[r2SCAN] C16 Zr2Rh: shear modulus μ = 8.7 GPa, Young's modulus E = 25.4 GPa, Poisson coefficient = 0.47, D_calc = 7.95 g/cc, bulk modulus −V(∂P/∂V) = 118 GPa, A^U = 15
[r2SCAN+rVV10] CaLa2ZrAs4 (calcium lanthanum zirconium arsenide) (No. 10): shear modulus μ = 47.1 GPa, Young's modulus E = 117 GPa, Poisson coefficient = 0.24, D_calc = 5.69 g/cc, bulk modulus −V(∂P/∂V) = 76.3 GPa, A^U = 0.81
[r2SCAN+U] MgCrSi2O6 (No. 15): shear modulus μ = 59.8 GPa, Young's modulus E = 152 GPa, Poisson coefficient = 0.27, D_calc = 3.48 g/cc, bulk modulus −V(∂P/∂V) = 101 GPa, A^U = 1.1; vs experiment: bulk modulus 133 GPa (clinopyroxene HP-C2/c, high-pressure phase)
[r2SCAN+rVV10] C20H18CdN2O10 (P-1): shear modulus μ = 7.3 GPa, Young's modulus E = 19.6 GPa, Poisson coefficient = 0.35, D_calc = 1.88 g/cc, bulk modulus −V(∂P/∂V) = 17.0 GPa, A^U = 6.5
[r2SCAN] Ce(IO3)2F2 (Pna21): shear modulus μ = 16.3 GPa, Young's modulus E = 43.8 GPa, Poisson coefficient = 0.35, D_calc = 5.24 g/cc, bulk modulus −V(∂P/∂V) = 46.0 GPa, A^U = 1.5
[r2SCAN+rVV10] CsBiGeS4 (No. 14): shear modulus μ = 13.2 GPa, Young's modulus E = 32.6 GPa, Poisson coefficient = 0.24, D_calc = 4.55 g/cc, bulk modulus −V(∂P/∂V) = 20.6 GPa, A^U = 1.2; vs experiment: CsBiGeS4 (monoclinic): density 4.482 g/cm³ (153 K, calculated from X-ray cell)
[r2SCAN] LaZn2GaGe (lanthanum zinc gallium germanide) (No. 44): shear modulus μ = 41.3 GPa, Young's modulus E = 105 GPa, Poisson coefficient = 0.28, D_calc = 6.98 g/cc, bulk modulus −V(∂P/∂V) = 78.3 GPa, A^U = 0.13
[r2SCAN+U] Mg2Mn2Ta2O9 (magnesium manganese tantalum oxide) (No. 165): shear modulus μ = 69.1 GPa, Young's modulus E = 182 GPa, Poisson coefficient = 0.31, D_calc = 6.52 g/cc, bulk modulus −V(∂P/∂V) = 161 GPa, A^U = 0.28
[r2SCAN] BaPr2In2O7 (barium praseodymium indium oxide) (No. 136): shear modulus μ = 59.2 GPa, Young's modulus E = 156 GPa, Poisson coefficient = 0.31, D_calc = 6.96 g/cc, bulk modulus −V(∂P/∂V) = 139 GPa, A^U = 0.05
[r2SCAN] β1-K2ThF6: shear modulus μ = 22.0 GPa, Young's modulus E = 57.5 GPa, Poisson coefficient = 0.31, D_calc = 4.95 g/cc, bulk modulus −V(∂P/∂V) = 49.0 GPa, A^U = 0.87; vs experiment: density 4910 kg/m³ (hexagonal)
[r2SCAN] ZrAs (zirconium arsenide) (No. 225): shear modulus μ = 67.8 GPa, Young's modulus E = 172 GPa, Poisson coefficient = 0.27, D_calc = 6.78 g/cc, bulk modulus −V(∂P/∂V) = 126 GPa, A^U = 1.9
[r2SCAN] Ti2Al4C5 (R-3m): shear modulus μ = 132 GPa, Young's modulus E = 324 GPa, Poisson coefficient = 0.23, D_calc = 3.64 g/cc, bulk modulus −V(∂P/∂V) = 199 GPa, A^U = 0.13
[r2SCAN] Ti3PS3 (No. 214): shear modulus μ = 63.6 GPa, Young's modulus E = 154 GPa, Poisson coefficient = 0.21, D_calc = 3.76 g/cc, bulk modulus −V(∂P/∂V) = 88.6 GPa, A^U = 0.41
[r2SCAN] Sc6BiAs2S3 (No. 12): shear modulus μ = 57.8 GPa, Young's modulus E = 142 GPa, Poisson coefficient = 0.23, D_calc = 4.98 g/cc, bulk modulus −V(∂P/∂V) = 88.2 GPa, A^U = 0.40
[r2SCAN+U] K3TiF6 (P-1): shear modulus μ = 8.9 GPa, Young's modulus E = 24.6 GPa, Poisson coefficient = 0.39, D_calc = 2.74 g/cc, bulk modulus −V(∂P/∂V) = 34.8 GPa, A^U = 7.3
[r2SCAN] SrNiPdGe2 (strontium nickel palladium germanide) (No. 119): shear modulus μ = 37.3 GPa, Young's modulus E = 96.9 GPa, Poisson coefficient = 0.30, D_calc = 7.00 g/cc, bulk modulus −V(∂P/∂V) = 79.6 GPa, A^U = 0.43